First-principles data

Task: estimate the DFT (r2SCAN) result for CuSc (Pnma).
Answer: electrons per atom (filled shells, Sc 3d) 1.9, band centre from the Fermi level (filled shells, Sc 3d) -1.75 eV, electrons per atom (filled shells, Cu 3d) 9.7 and band centre from the Fermi level (filled shells, Cu 3d) -3.52 eV

Q: What does DFT (r2SCAN) give for HoNaO4Si (Pnma)?
A: The electron effective mass is 0.51 electron masses.

Task: estimate the r²SCAN+rVV10 result for GeInTe3 (P21/m).
Answer: interband ε2 (3 eV) 16 and interband ε2 (5 eV) 8.7

Q: What does DFT (r2SCAN) give for TaMo2 (Cmcm)?
A: The formation energy is -0.17 eV per atom.

Task: estimate the DFT (r2SCAN) result for Mo2AsS2 (P21/m).
Answer: interband ε2 (0.5 eV) 28, interband ε2 (0.75 eV) 16, interband ε2 (1 eV) 10, interband ε2 (1.25 eV) 11, interband ε2 (1.5 eV) 12 and interband ε2 (2 eV) 10

Task: estimate the r²SCAN+rVV10 result for Sb(SO4)(OH)·H2O (P21/c).
Answer: nearest neighbours (H–O) 0.98 Å, nearest neighbours (S–O) 1.46 Å and nearest neighbours (Sb–O) 2.05 Å

Q: What does DFT (r2SCAN) give for CdNa4Tl3 (P-4m2)?
A: The permittivity at 633 nm (ε1) is -11 and the permittivity at 633 nm (ε2) is 29.

Task: estimate the hybrid DFT (HSE06) result for AgBr4NaRb2 (Imma).
Answer: calculated least direct gap 4.09 eV and calculated band gap with spin-orbit coupling 3.92 eV

Q: What does DFT (r2SCAN) give for AuPtY2 (Amm2)?
A: The shear modulus is 30.0 GPa, the Young's modulus is 82.0 GPa, the Poisson ratio is 0.36, the density is 10.3 g/cm³, the hydrostatic bulk modulus is 99.4 GPa and the universal anisotropy index is 0.53.

Task: estimate the r²SCAN+rVV10 result for C12H16N2NiO8 (P-1).
Answer: site moments (N) 0.04 μB and site moments (Ni) 1.67 μB

Task: estimate the r²SCAN+rVV10 result for Ag3At2Cl (Imm2).
Answer: calculated band gap 0.71 eV

Q: What does DFT (r2SCAN) give for GaNbNi (P63/mmc)?
A: The mean Bader basin volume (Nb) is 14.2 Å³, the mean Bader basin volume (Ni) is 13.8 Å³ and the mean Bader basin volume (Ga) is 14.5 Å³.

Task: estimate the DFT (r2SCAN) result for AlTi9Zn2 (P4/mmm).
Answer: calculated band gap 0.00 eV

Task: estimate the r²SCAN+U result for Cl2Cu9O18V4 (P-1).
Answer: electrons per atom (filled shells, Cl 3p) 5.7 and band centre from the valence band top (filled shells, Cl 3p) -1.28 eV

Task: estimate the DFT (r2SCAN) result for SrMgCu2 (Pmmn).
Answer: interband ε2 (0.5 eV) 49, interband ε2 (0.75 eV) 30, interband ε2 (1 eV) 24, interband ε2 (1.25 eV) 19, interband ε2 (1.5 eV) 14 and interband ε2 (2 eV) 7.2

Q: What does r²SCAN+rVV10 give for Cl6MgRbRu (P312)?
A: The hole mass (in the ab plane) is 26 m_e.

Q: What does DFT (r2SCAN) give for ScAu7Zn5 (Imm2)?
A: The colour CIELAB (L*) is 85, the colour CIELAB (a*) is 1, the colour CIELAB (b*) is 4 and the colour CIELAB (C*) is 5.

Task: estimate the DFT (r2SCAN) result for 193Ir Mössbauer spectroscopy of Cu2IrMg3Y3 (P-62m).
Answer: isomer shift against Ir metal (Ir) 1.74 mm/s

Q: What does r²SCAN+rVV10 give for K2U2SnTe6 (C2/m)?
A: The electron effective mass is 2.90 electron masses.

Task: estimate the DFT (r2SCAN) result for InMg6Pd (P4/mmm).
Answer: mean Bader basin volume (Mg) 8.9 Å³, mean Bader basin volume (Pd) 57.5 Å³ and mean Bader basin volume (In) 49.8 Å³

Q: What does DFT (r2SCAN) give for Ag2Al4Ba (Cmmm)?
A: The states at the Fermi level is 0.38 per eV per atom.

Task: estimate the DFT (r2SCAN) result for ordered Hf0.5Zr0.5Mn2 (P63mc).
Answer: calculated band gap 0.00 eV

Task: estimate the DFT (r2SCAN) result for Sc4Pd3Sn (R-3m).
Answer: calculated band gap with spin-orbit coupling 0.00 eV

Q: What does DFT (r2SCAN) give for Ga2GeSe (I-42d)?
A: The band centre from the valence band top (filled shells, Ge 4p) is -2.42 eV, the electrons per atom (filled shells, Se 4p) is 4.4 and the band centre from the valence band top (filled shells, Se 4p) is -3.66 eV.

Q: What does DFT (r2SCAN) give for BaNpTiO6 (P-31c)?
A: The electron effective mass is 13.00 electron masses.

Task: estimate the r²SCAN+rVV10 result for Te4Y3 (I4/mmm).
Answer: states at Fermi level with spin-orbit coupling 0.29 per eV per atom

Task: estimate the DFT (r2SCAN) result for RbLa2C6O6N6Cl (P63/m).
Answer: quadrupole coupling size (La) 17.5 MHz, highest NQR line (La) 3.75 MHz, field gradient Vzz (C) 2.97 ×10²¹ V/m², field gradient's asymmetry (C) 0.15, field gradient Vzz (O) 11.7 ×10²¹ V/m² and field gradient's asymmetry (O) 0.84

Task: estimate the hybrid DFT (HSE06) result for Ag2Cs2Po4Zr (C222).
Answer: calculated band gap 1.68 eV

Task: estimate the DFT (r2SCAN) result for Au4ZnGa (Cmc21).
Answer: nearest neighbours (Au–Ga) 2.53 Å and nearest neighbours (Au–Zn) 2.56 Å

Task: estimate the DFT (r2SCAN) result for BaGa3Ru2 (Cmcm).
Answer: magnetic moment 0.00 μB per atom

Q: What does DFT (r2SCAN) give for Au3BaLa (Cmcm)?
A: The volume is 28.3 Å³ per atom.

Task: estimate the DFT (r2SCAN) result for LaRhSb (Pnma).
Answer: unscreened plasma energy of free electrons 3.02 eV, least unscreened plasma energy over polarisations 2.69 eV, lowest plasmon 14.07 eV, sunlight absorbed by an opaque piece 54 %, daylight through a 10 nm film 31 % and width of hyperbolic range 0.00 eV